Within DFT (PBEsol), Co substituting for Al at the Σ3 (112)[1-10] symmetric tilt grain boundary in RhAl with the CsCl structure (one solute per 0.87 nm² of boundary area) (remark: not checked against measurements) is found to have an E_seg,min (from a substitutional site in bulk RhAl, negative if bound) of -0.21 eV.